Crystal & Space group & Case & Functional & Remark & Result \\
\hline
Ca2Ta2O7 & Fd-3m & at 7.5 GPa & HSE & - & theoretical energy gap 3.81 eV \\
tetragonal VZrSb & I4/mmm & - & SevenNet-l3i5 (machine-learned potential) & - & average volume per atom 19.5 Å³ per atom \\
RbGeH3 & P21/m & - & N12 & - & static k value 6.7 \\
orthorhombic MoTiGe & Pmmn & - & GGA-PBEsol & - & lowest optical phonon frequency at Γ (imaginary shown as negative) 104.5 cm^-1; electron-phonon mass enhancement parameter λ 0.580; electron MFP at 300 K 2.905 nm \\
cubic IrCaRbH$_{6}$ & F$\bar{4}$3m & - & HSE & - & electron effective mass m* 0.65 mₑ \\
stannite Cu2ZnSiTe4 & I-42m & at 6 GPa & r²SCAN & - & lowest optical phonon frequency at Γ (imaginary shown as negative) 47.95 cm^-1 \\
Ti2TaZn & P4/mmm & - & PET-OMat-S (machine-learned potential) & doubtful: the cell is unstable against strain in DFT & C$_{11}$ 133.3 GPa; C$_{12}$ 138.2 GPa; C$_{13}$ 103.9 GPa; C$_{33}$ 122.3 GPa; C$_{44}$ 75.67 GPa \\
FeB-type HfSi & Pnma & - & HSE & without LO-TO splitting & highest Γ-point phonon frequency 410 cm^-1 \\